Simulation summary

crystal	system	theory	remark	segregation energy from the ninth atomic layer to the top atomic layer (negative if favourable) [eV]	segregation energy from the ninth atomic layer to the second atomic layer (negative if favourable) [eV]	segregation energy from the ninth atomic layer to the third atomic layer (between the dimer rows) (negative if favourable) [eV]	segregation energy from the ninth atomic layer to the third atomic layer (under a dimer row) (negative if favourable) [eV]	segregation energy from the ninth atomic layer to the fourth atomic layer (between the dimer rows) (negative if favourable) [eV]	segregation energy from the ninth atomic layer to the fourth atomic layer (under a dimer row) (negative if favourable) [eV]
clean Si(001)-2×1 at an in-plane strain of +1.5%	neutral Ge atom on Si's site, surface cell area 2.44 nm²	RPBE//r2SCAN+rVV10	r2SCAN+rVV10 missed its lab check	-0.41	-0.04	-0.06	0.04	-0.05	0.03